Calculated properties

| Formula | Symmetry | Theory | Alloy formation enthalpy from the F-43m parent compounds LiLuPtGe and LiYPtGe [meV/atom] |
|---|---|---|---|
| Li4Y3LuPt4Ge4 | P-43m | HSE06 hybrid DFT | 0.057 |